When one impact of a neutral 6.8 eV Xe atom on bare Pt(111) surface (projectile launched 45° from the normal, aimed to miss one top-layer platinum atom by 1.30 Å and another by 0.93 Å, 0 K substrate) is calculated with r2SCAN molecular dynamics (remark: one trajectory, not a mean), the E_kin of the remaining atoms at the final time step (428 fs) is 1.02 eV, the net potential energy gained by the end of the 428 fs simulation is 1.27 eV and the energy dissipated by the damping representing the surrounding solid by the end of the 428 fs run is 0.91 eV.
We ran r2SCAN molecular dynamics on one impact of a neutral 8 eV He atom on bare W(100) surface (incident along the normal, on a line that passes 0.77 Å from W at the top and 1.23 Å from W 1.5 Å below the top, slab at 0 K) (remark: one trajectory, not a mean) and found that its E_kin of the remaining atoms at the final time step (111 fs) is 0.09 eV, its net potential energy gained by the end of the 111 fs simulation is 0.28 eV and its energy dissipated by the damping representing the surrounding solid by the end of the 111 fs run is 0.01 eV.
We ran r2SCAN molecular dynamics on one impact of a neutral 25 eV Ar atom on Si(100)-(2×1), with one F on each dimer atom (incident along the normal, on a line that passes 1.28 Å from F 1.5 Å above the top and 1.26 Å from Si at the top, slab at 0 K) (remark: one trajectory, not a mean) and found that its E_kin of the remaining atoms at the final time step (416 fs) is 7.01 eV, its net potential energy gained by the end of the 416 fs simulation is 10.93 eV and its energy dissipated by the damping representing the surrounding solid by the end of the 416 fs run is 5.34 eV.